Calculated properties

Q: What does r2SCAN+rVV10 shifted to the HSE06 gap give for Na2TlAsCl6 in R3?
A: The refractive index at 589 nm (E ⊥ c) is 2.06 and the nc(589 nm) is 2.07.

Q: What does r2SCAN give for Nb1 Pt14 Ti1 in No. 123?
A: The interband ε2 averaged over 800–2500 nm is 65.

Q: What does r2SCAN give for Ca1 Cu7 Ni5 in No. 44?
A: The rigidity modulus is 61.2 GPa, the Young's modulus (Y) is 161 GPa, the Poisson's ratio (μ) is 0.32, the crystallographic density Dx is 8.03 g/cm^3, the inverse volume compressibility is 145 GPa and the A^U is 0.57.

Task: estimate the HSE06 result for In2 Mn1 Na2 O6 in No. 12.
Answer: magnitude of the largest Mn magnetic moment within atomic spheres 2.75 Bohr magnetons

Task: estimate the r2SCAN result for Co2 Cr1 V1 in No. 123.
Answer: density of electronic states at εF 0.66 per eV per atom

Task: estimate the r2SCAN result for N4 Sc3 Zr1 in No. 65.
Answer: principal component of the electric field gradient at the zirconium site -0.97 ×10²¹ V/m², EFG asymmetry parameter η at the Zr site 0.32, Zr quadrupolar coupling constant CQ (absolute value) 4.12 MHz and maximum zirconium nuclear quadrupole resonance (NQR) frequency 1.21 MHz

Task: estimate the r2SCAN result for Mo9 Se11 in No. 176.
Answer: interband ε2 averaged over 800–2500 nm 11

Task: estimate the r2SCAN+U result for Ca2CoHfO6 in P21/c.
Answer: me* 2.70 mₑ

Task: estimate the r2SCAN result for BaLa4Au5 in P4/mmm.
Answer: CIELAB lightness 83, CIE a* -6, yellowness (b*) 22 and chroma C* 22

Task: estimate the r2SCAN+rVV10 result for Cs2KSnBr6 in I4/m.
Answer: electron DOS effective mass 3.5 mₑ, effective conduction band density of states (300 K) 1.7e+20 per cm³, CB1–CB2 separation within the CBM spin channel 3.30 eV, mh* 2.7 mₑ, effective hole mass for density of states calculations 3.5 mₑ and VB effective density of states at 300 K 1.6e+20 per cm³

Q: What does r2SCAN with spin–orbit coupling give for Ba2 Cr1 O5 in No. 12?
A: The bandgap (r2SCAN, SOC included) is 1.33 eV.

Task: estimate the r2SCAN result for Ir8 Y3 Zr1 in No. 160.
Answer: dip position in the reflection spectrum 550 nm and R_min at the reflectivity dip 64 %

Task: estimate the r2SCAN result for Ag4 Au4 Bi1 in No. 139.
Answer: volume 18.7 Å³ per atom

Task: estimate the r2SCAN result for Mn1 Si2 Ta1 in No. 71.
Answer: elastic modulus c44 133 GPa, elastic modulus c55 111 GPa and elastic modulus c66 130 GPa

Q: What does r2SCAN give for Ba1 Pd9 Sr2 in No. 166?
A: The R(450 nm) is 48 %, the R(550 nm) is 56 %, the R(633 nm) is 53 % and the R(650 nm) is 53 %.

Task: estimate the r2SCAN result for Ga1 Sb3 Zr2 in No. 115.
Answer: mean Zr Bader volume 15.5 Å^3, mean Ga Bader volume 19.1 Å^3 and mean Sb Bader volume 28.4 Å^3